r²SCAN+rVV10//rev-vdW-DF2 run on reaction Ru(CH2C(CH)CH2)(CO)3* → Ru(CO)3* + CH2C(CH)CH2* on Ru(0001) precovered with 12.6 O per nm², A = 1.59 nm² (remark: the same calculation in rev-vdW-DF2 missed its lab check on clean surfaces' barriers; the barrier may be too high, as the path starts above the reactants' lowest state; it binds differently on the clean surface; the clean surface's cell may differ in width; the clean surface's value is doubtful) finished: transition-state energy relative to that on the clean surface, both referenced to the gas phase = 4.98 eV
rev-vdW-DF2 run on reaction Ru(chd)(CO)3* → Ru(cyclo[CH2CHCHCHCHCH])(CO)3* + H* on Al-terminated RuAl(100) precovered with 6.2 CH3 per nm², 1.61 nm² cell, chd: 1,3-cyclohexadiene (remark: this method missed its lab check on clean surfaces' barriers; the barrier may be too high, as the path starts above the reactants' lowest state; it binds differently on the clean surface) finished: transition-state energy relative to that on the clean surface, both referenced to the gas phase = 2.18 eV
r²SCAN+rVV10//rev-vdW-DF2 run on the reaction Si2H6* → SiH3SiH2* + H* on Co/Si-terminated CoSi(100) precovered with 13.7 Si per nm², 1.17 nm² cell (remark: the same calculation in rev-vdW-DF2 missed its lab check on clean surfaces' barriers; the slab's lower magnetic state isn't used; it binds differently on the clean surface) finished: transition-state energy relative to that on the clean surface, both referenced to the gas phase = 2.56 eV
r²SCAN+rVV10//rev-vdW-DF2 run on Cu(hfac)(cod)* → Cu(cyclo[CH₂CH₂CHCHCH₂CHCHCH])(hfac)* + H* on Al-terminated θ-CuAl₂(001) at 3.8 CH₃ per nm² precoverage, 1.83 nm² cell, cod: 1,5-cyclooctadiene, hfac: hexafluoroacetylacetonate (remark: the same calculation in rev-vdW-DF2 missed its lab check on clean surfaces' barriers; the surface itself rearranges; the search may have missed a lower arrangement of the layer; the clean surface's value is doubtful) finished: transition-state energy relative to that on the clean surface, both referenced to the gas phase = 0.12 eV